At the HSE06 hybrid DFT level, N on Si's site in β-Si3N4 (space group P63/m) (net spin 1 μB at charge 0 and 0 μB at charge -1, in a metastable form at charge -1) (remark: such values missed their lab check) shows an emission FWHM at 0 K for electron capture in charge state 0 of 0.52 eV and an emission bandwidth at 0 K for hole capture by a center of charge -1 of 0.53 eV.
At the DD-r²SCAN level, the Re_Zr defect in m-zirconium(IV) oxide (μ_tot(q = -1) = 2 μB, μ_tot(q = -2) = 1 μB, q = -1 in a metastable atomic configuration) (remark: one charge is never the lowest (negative U); the spin is unsure; the host also self-traps holes; such values missed their lab check) shows an emission bandwidth at 0 K for hole capture by a center of charge -2 of 0.48 eV.
According to HISS, interstitial C in monoclinic HfO2 (space group P21/c) (net spin 0 μB at charge 0 and 1 μB at charge -1, in a metastable form at charge 0) (remark: a lower electronic state was found; one charge is never the lowest (negative U); the host also self-traps holes; such values missed their lab check) has an emission bandwidth at 0 K for hole capture by a center of charge -1 of 0.62 eV.
At the HISS level, V_Ge–H_i in germanium-I (total spin moment of 1 μB in the 0 charge state and 0 μB in the -1 charge state) (remark: the spin is unsure; a lower electronic state was found; such values missed their lab check) shows an emission FWHM at 0 K for electron capture in charge state 0 of 0.10 eV and an emission bandwidth at 0 K for hole capture by a center of charge -1 of 0.10 eV.
According to r2SCAN meta-GGA, As_Si–Se_Si in diamond cubic elemental silicon (total spin moment of 0 μB in the +1 charge state and 1 μB in the 0 charge state) (remark: depends on the cell's size; such values missed their lab check) has an emission FWHM at 0 K for electron capture in charge state +1 of 0.06 eV and an emission bandwidth at 0 K for hole capture by a center of charge 0 of 0.06 eV.
According to HSE06 hybrid DFT, B_Ga–V_Ga in wurtzite gallium mononitride (space group P6_3mc) (μ_tot(q = 0) = 3 μB, μ_tot(q = -1) = 2 μB, q = -1 in a metastable atomic configuration) (remark: the spin is unsure; such values missed their lab check) has an emission FWHM at 0 K for electron capture in charge state 0 of 0.30 eV and an emission bandwidth at 0 K for hole capture by a center of charge -1 of 0.34 eV.
According to DD-r²SCAN, interstitial Rh in α-Al2O3 (space group R-3c) (net spin 0 μB at charge +3 and 1 μB at charge +2, in a metastable form at charge +3) (remark: such values missed their lab check) has an emission FWHM at 0 K for electron capture in charge state +3 of 0.85 eV and an emission bandwidth at 0 K for hole capture by a center of charge +2 of 0.84 eV.
At the DD-r²SCAN level, Cl_C–V_C in 4H-carborundum (space group P6_3mc) (kk configuration on C sites, total magnetic moment 0 μ_B for q = +3 and 1 μ_B for q = +2, metastable configuration for q = +3) (remark: such values missed their lab check) shows an emission FWHM at 0 K for electron capture in charge state +3 of 0.40 eV.
According to DD-r²SCAN, the Co_Ga defect in indium gallium zinc oxide (space group P2/m) (ordered cations, spin moment of 4 μB in the 0 charge state and 3 μB in the -1 charge state) (remark: such values missed their lab check) has an emission bandwidth at 0 K for hole capture by a center of charge -1 of 0.51 eV.
According to HSE06 hybrid DFT, V_Si–V_Si in zinc-blende Si0.5Ge0.5 (space group F-43m) (ordered-alloy cell, N↑ − N↓ equivalent to 1 μB with defect charge +1 and 0 μB with defect charge 0) (remark: the same atoms are lower as another defect; it has rearranged away from the named sites; the spin is unsure; may be a broken-symmetry spin state; such values missed their lab check) has an emission FWHM at 0 K for electron capture in charge state +1 of 0.10 eV.
According to DD-r²SCAN, the V_Ga defect in β-gallium sesquioxide (space group C2/m) (at the Ga site with 4 O neighbors (average distance 1.84 Å), spin moment 2 μB in the +1 charge state and 1 μB in the 0 charge state) (remark: the same atoms are lower as another defect; one charge is never the lowest (negative U); the host also self-traps holes; such values missed their lab check) has an emission bandwidth at 0 K for hole capture by a center of charge 0 of 0.55 eV.
According to DD-r²SCAN, the Ru_Ga defect in zinc-blende gallium monoarsenide (total spin moment of 0 μB in the +1 charge state and 1 μB in the 0 charge state) (remark: such values missed their lab check) has an emission FWHM at 0 K for electron capture in charge state +1 of 0.12 eV and an emission bandwidth at 0 K for hole capture by a center of charge 0 of 0.11 eV.
At the DD-r²SCAN level, the O_i defect in quartz (silicon(IV) oxide) (space group P3_221) (μ_tot(q = +1) = 1 μB, μ_tot(q = 0) = 0 μB, q = +1 in a metastable atomic configuration) (remark: such values missed their lab check) shows an emission FWHM at 0 K for electron capture in charge state +1 of 0.79 eV.